Computed values

Calculations on the gas-phase reaction AlH2I → AlH + HI with ωB97M-V//PBE0-D3(BJ) (remark: this method missed its lab check) yield a ΔH_298K of reaction of 256.1 kJ mol⁻¹.
Calculations on the gas-phase reaction Ti(N(CH3)2)2Cl2 → Ti(CH3NCH2)Cl2 + HN(CH3)2 with PBE0-D3(BJ) (remark: not checked against measurements) yield a ΔH_298K of reaction of 213.2 kJ mol⁻¹ and a reaction entropy at 298 K and 1 bar of 170 J/(mol K).
Calculations on the gas-phase reaction CH2CCHC(CH2)OH → CH2CCHC(CH2)O + H with ωB97M(2)//PBE0-D3(BJ) (remark: not checked against measurements) yield a ΔH_298K of reaction of 352.6 kJ mol⁻¹.
Calculations on the gas-phase addition MoOCl4 + CH3OH → Mo(CH3O)(OH)Cl4 with CCSD(T)//ωB97X-D3(BJ) (remark: not checked against measurements) yield a 298 K reaction enthalpy of 23.8 kJ mol⁻¹.
With CCSD(T)//PBE0-D3(BJ), we obtain for the gas-phase reaction Al(CH3)I2 → Al(CH3)I + I (remark: not checked against measurements) a ΔH_298K of reaction of 342.8 kJ mol⁻¹.
Calculations on Ru(C6H6) + H2O → RuH(C6H6)(OH) (gas phase, oxidative addition) with PW6B95-D3(BJ)//ωB97X-D3(BJ) (ωB97X-V for some structures) (remark: the same calculation in ωB97M-V missed its lab check on transition metals' reaction enthalpies) yield a 298 K reaction enthalpy of -141.6 kJ mol⁻¹.
With ωB97M(2)//PBE0-D3(BJ), we obtain for the gas-phase reaction TiF4 + NH3 → TiF3(NH2) + HF (remark: not checked against measurements) a ΔH_298K for the reaction of 95.0 kJ mol⁻¹.
With PW6B95-D3(BJ)//ωB97X-D3(BJ), we obtain for the gas-phase oxidative addition Rh(acac)(cod) + SiH4 → RhH(SiH3)(acac)(cod) (acac: acetylacetonate, cod: 1,5-cyclooctadiene) (remark: the same calculation in ωB97M-V missed its lab check on transition metals' reaction enthalpies; a species has a lower, rearranged form) a 298 K reaction enthalpy of 18.5 kJ mol⁻¹.
With r2SCAN-D4//ωB97X-D3(BJ), we obtain for MoCl4 + CH3OH → MoH(CH3O)Cl4 (gas phase, oxidative addition) (remark: the same calculation in ωB97M-V missed its lab check on transition metals' reaction enthalpies) a 298 K reaction enthalpy of 57.9 kJ mol⁻¹.
Calculations on the gas-phase reaction Ge(OEt)4 + H2O → Ge(OH)(OEt)3 + EtOH with PBE0-D3(BJ) (remark: not checked against measurements) yield a ΔH_298K for the reaction of 4.4 kJ mol⁻¹ and a reaction entropy at 298 K and 1 bar of 47 J/(mol K).
With ωB97M-V//PBE0-D3(BJ), we obtain for the gas-phase reaction W(OiPr)5 → W(OH)(OiPr)4 + propene (remark: not checked against measurements) a ΔH_298K for the reaction of 67.9 kJ mol⁻¹, a ΔG_r at 298 K and 1 bar of 12 kJ mol⁻¹, a ΔG_r at 500 K and 1 bar of -28 kJ mol⁻¹ and a ΔG_r at 700 K and 1 bar of -68 kJ mol⁻¹.
With CCSD(T)//PBE0-D3(BJ), we obtain for the gas-phase reaction Pt(MeCp)Me3 + SiH4 → Pt(MeCp)HMe2 + SiH3Me (remark: not checked against measurements) a ΔH_298K for the reaction of -49.0 kJ mol⁻¹.
With ωB97M-V//ωB97X-D3(BJ), we obtain for the gas-phase reaction Al(CH3)3 + B(OH)(OSiH3)2 → Al(OB(OSiH3)2)(CH3)2 + CH4 (second reactant: a molecular model of boron's hydroxyl; surface modeled: silica) (remark: not checked against measurements; the new group bends back onto the metal, which a surface may not allow) a 298 K reaction enthalpy of -160.0 kJ mol⁻¹, a Gibbs free energy change for the reaction at 100 °C and 1 bar of -144.2 kJ mol⁻¹, a Gibbs free energy change for the reaction at 200 °C and 1 bar of -139.8 kJ mol⁻¹, a Gibbs free energy change for the reaction at 300 °C and 1 bar of -135.2 kJ mol⁻¹ and a Gibbs free energy change for the reaction at 400 °C and 1 bar of -130.6 kJ mol⁻¹.
Calculations on the gas-phase reaction SiH3(SiCl3) → SiH2 + SiHCl3 with CCSD(T)//PBE0-D3(BJ) yield a ΔH_298K for the reaction of 223.7 kJ mol⁻¹.
Calculations on the gas-phase formation of MoHF4 and SiH3SiH2F from MoF5 and Si2H6 via ligand exchange with PBE0-D3(BJ)//ωB97X-D3(BJ) (remark: not checked against measurements) yield a 298 K reaction enthalpy of -22.3 kJ mol⁻¹.
Calculations on the gas-phase reaction Ta((CH3)3CN)(N(CH3)2)3 → TaH((CH3)3CN)(N(CH3)2)2 + CH3NCH2 with r2SCAN+rVV10//PBE0-D3(BJ) (remark: not checked against measurements) yield a ΔH_298K of reaction of 192.7 kJ mol⁻¹.
With CCSD(T)//PBE0-D3(BJ), we obtain for the gas-phase reaction Al(C2H5)2Cl → Al(C2H5)(CH2)Cl + CH3 (remark: not checked against measurements) a ΔH_298K of reaction of 339.7 kJ mol⁻¹.
With PBE0-D3(BJ), we obtain for the gas-phase reaction cyclo[CH(CH3)CH2CH2CH2CH2CH2] → cyclo[CH(CH3)CH2CH2CHCHCH2] + H2 (remark: not checked against measurements) a ΔH_298K of reaction of 132.0 kJ mol⁻¹ and a reaction entropy at 298 K and 1 bar of 133 J/(mol K).
With CCSD(T)//PBE0-D3(BJ), we obtain for the gas-phase reaction Al(N(CH3)2)2F → Al(N(CH3)2)(CH3N)F + CH3 (remark: not checked against measurements) a ΔH_298K of reaction of 365.2 kJ mol⁻¹.
With ωB97M-V//PBE0-D3(BJ), we obtain for the gas-phase reaction V(NEtMe)4 + H2O → V(NEtMe)3(OH) + HNEtMe (remark: not checked against measurements) a ΔH_298K for the reaction of -31.1 kJ mol⁻¹, a ΔG_r at 298 K and 1 bar of -43 kJ mol⁻¹, a ΔG_r at 500 K and 1 bar of -52 kJ mol⁻¹ and a ΔG_r at 700 K and 1 bar of -62 kJ mol⁻¹.
With ωB97M(2)//PBE0-D3(BJ), we obtain for the gas-phase reaction WOI → WI + O (remark: not checked against measurements) a ΔH_298K of reaction of 742.5 kJ mol⁻¹.
Calculations on the gas-phase reaction PH2(NH2) → PH + NH3 with CCSD(T)//PBE0-D3(BJ) (remark: not checked against measurements) yield a ΔH_298K for the reaction of 184.1 kJ mol⁻¹.
With CCSD(T)//PBE0-D3(BJ), we obtain for the gas-phase reaction IrCp(C2H4)2 + H2 → IrH(C2H4)2 + CpH (remark: not checked against measurements) a ΔH_298K for the reaction of 195.8 kJ mol⁻¹.
Calculations on the gas-phase reaction SiCl(CH3)3 + Si(O)(OSiH3)3 → SiCl(CH2)(CH3)2 + Si(OH)(OSiH3)3 (second reactant: a molecular model of a non-bridging oxygen, which is an Si-O radical; surface modeled: silica) with PBE0-D3(BJ)//ωB97X-D3(BJ) (remark: not checked against measurements) yield a 298 K reaction enthalpy of -80.6 kJ mol⁻¹.
With r2SCAN-D4//PBE0-D3(BJ), we obtain for the gas-phase reaction SiBr3Cl → SiBr3 + Cl (remark: not checked against measurements) a ΔH_298K of reaction of 423.4 kJ mol⁻¹.
Calculations on the gas-phase reaction Hdmap → CH3CHCHN(CH3)CH3 + H2O (Hdmap: 1-dimethylamino-2-propanol) with PBE0-D3(BJ) (remark: not checked against measurements) yield a ΔH_298K of reaction of 43.0 kJ mol⁻¹ and a reaction entropy at 298 K and 1 bar of 167 J/(mol K).
Calculations on the gas-phase reaction SiH(CH3)3 → Si(CH3)2 + CH4 with CCSD(T)//PBE0-D3(BJ) (remark: not checked against measurements) yield a ΔH_298K of reaction of 218.8 kJ mol⁻¹.
With PBE0-D3(BJ)//ωB97X-D3(BJ), we obtain for the reaction Ir(acac) + HI → IrH(acac)I in the gas phase (acac: acetylacetonate) (remark: the same calculation in ωB97M-V missed its lab check on transition metals' reaction enthalpies) a 298 K reaction enthalpy of -287.3 kJ mol⁻¹.
With ωB97M-V//PBE0-D3(BJ), we obtain for the gas-phase reaction SiH3(NsBu2) + H2O → SiH2(NsBu2)(OH) + H2 a ΔH_298K for the reaction of -98.0 kJ mol⁻¹, a ΔG_r at 298 K and 1 bar of -85 kJ mol⁻¹, a ΔG_r at 500 K and 1 bar of -77 kJ mol⁻¹ and a ΔG_r at 700 K and 1 bar of -70 kJ mol⁻¹.
With CCSD(T)//PBE0-D3(BJ), we obtain for the gas-phase reaction CH3C(CH3)O → CH3C(CH2)O + H (remark: not checked against measurements) a ΔH_298K of reaction of 402.6 kJ mol⁻¹.
With r2SCAN-D4//PBE0-D3(BJ), we obtain for the gas-phase reaction CH3C(CH2)CH3 → CH3CCH2 + CH3 (remark: not checked against measurements) a ΔH_298K of reaction of 377.0 kJ mol⁻¹.
Calculations on the gas-phase reaction NiCp2 → NiCp + Cp with CCSD(T)//PBE0-D3(BJ) (remark: not checked against measurements) yield a ΔH_298K of reaction of 372.3 kJ mol⁻¹.